r²SCAN gives Cu2RbCl2I (P21/m) an average distance from Rb to its 6 nearest neighbors of 3.349 Å.

GGA-PBEsol gives AgTa3 (P4/mmm) an electronic DOS in a window of about ±0.4 eV centered on the Fermi energy of 0.864 states/eV per atom.